| Crystal | Symmetry | Case | Functional | Remark | Result |
|---|---|---|---|---|---|
| ZrNbNO3 | P21, #4 | (100) face, slab thickness = 14.9 Å | HISS | - | E_vac − E_VBM 8.38 eV |
| ZrRuP | P31m, #157 | - | r²SCAN | - | length of lattice vector a 6.443 angstrom; unit-cell parameter c 3.812 angstrom |
| Mg3PdAl3Sn2 | P-62m, #189 | - | HSE06 | - | atomic volume 20.0 Å^3/atom |
| CsHgFCl2 | P21/m, #11 | - | sX-LDA | - | calculated min. direct gap 3.679 eV |
| Ca5Zn4Ge | P4/mmm | - | PBEsol | - | ΔHf -0.28 eV per atom |
| Pb7Se6Te | C2/m, #12 | (001) face, slab thickness = 9.6 Å | HSE06 | - | average distance from each atom to its closest neighbor 2.861 angstrom; geometric slab thickness excluding atomic radii 8.074 angstrom; separation of the closest pair of atoms 2.814 angstrom |
| PuOCl | P4/nmm | (100) surface, 3.9 Å film | PBEsol | - | net magnetization 1.67 μB per atom |
| InGaAs2 | R-3m, #166 | (11-20) face, slab thickness = 3.9 Å | r²SCAN | - | E_vac − EF 4.80 eV |
| LaY3S6 | P21/m, #11 | - | r²SCAN | - | atomic volume 24.1 Å^3/atom |
| Rh4PtAl5 | P4/mmm, #123 | (110) face, slab thickness = 4.2 Å | r²SCAN | - | E_vac − EF 4.87 eV |
| NbCo4Ag | F-43m | neutral O interstitial, 24-atom cell, from the pure elements | r²SCAN | - | defect formation energy -0.80 eV |
| Pb2HgS3 | C2/m, #12 | (100) face, slab thickness = 12.0 Å | HSE06 | - | average distance from each atom to its closest neighbor 2.602 angstrom; geometric slab thickness excluding atomic radii 10.12 angstrom; separation of the closest pair of atoms 2.460 angstrom |
| C15 TaV2 | Fd-3m, #227 | silver at the vanadium position (Ag_V), sublattice concentration 1/16 | HSE06 | doubtful: it includes the strain energy of another functional's geometry | substitution energy 0.71 eV |
| Cd2HgTe3 | P-4m2 | neutral Te-on-Hg antisite, 24-atom cell | PBEsol | - | calculated electronic gap between occupied and empty levels 0.157 eV |
| ScHfPt6 | P4/mmm, #123 | neutral platinum vacancy (V_Pt) (next to 2 Hf, 8 Pt and 2 Sc), 32-atom supercell, elemental reference states | SOGGA | doubtful: it includes the strain energy of another functional's geometry | defect formation energy 2.67 eV |
| Sb4O5Br2 | P21/c, #14 | neutral bromine vacancy (V_Br), calculated in a cell of 44 atoms | DD-PBE0 | - | calculated electronic gap between occupied and empty levels 1.985 eV; total magnetic moment per cell 1 μB; maximum atom-resolved spin moment 0.151 μB |
| anti-CdI2-type Ti2O | P-3m1, #164 | nitrogen at the oxygen position (N_O), N doping level: 25% | GFN1-xTB (tight binding) | - | N(E) within ~0.4 eV of EF 2.439 states/eV per atom |
| Ta2Mn3Si | P63/mmc | - | r²SCAN | - | N(E) within ~0.4 eV of EF 0.724 states/eV per atom; spin polarisation in the vicinity of the Fermi level 32.01 %; maximum atom-resolved spin moment 1.615 μB |
| Pt5PdNi6 | Immm, #71 | - | PBEsol+DMFT | - | largest local d moment surviving at long times in the paramagnet 0.368 μB; instantaneous d-shell moment (maximum over sites) 1.067 μB; quasiparticle mass enhancement 1.736 |
| hcp Ru | - | substitutional copper atom (Cu_Ru), 6.25% Cu doping, +1.6% biaxial strain in the (0001) plane | optB88-vdW | - | N(E) within ~0.4 eV of EF 0.933 states/eV per atom |
| Hf2Co3Al | P63/mmc | (10-10) surface, 13.0 Å film | HSE06 | doubtful: the cells may be in different spin or electronic states, so their differences needn't come from the stated change | N(E) within ~0.2 eV of EF 0.578 states/eV per atom |
| Mg2PtSn | P63/mmc, #194 | (11-20) face, slab thickness = 11.5 Å | rMS-RPBEl | doubtful | N(E) within ~0.2 eV of EF 0.255 states/eV per atom |
| Rb3KS2 | P-4m2, #115 | bismuth at the sulfur position (Bi_S), sublattice concentration 1/8 | r²SCAN | - | length of lattice vector a 5.521 angstrom; unit-cell parameter c 7.843 angstrom; avg. dopant–NN distance (8 neighbors) 3.607 angstrom; relative change in volume per atom 5.282 % |
| Sc2InN | P63/mmc, #194 | - | r²SCAN+SOC | - | calculated Eg 0.00 eV |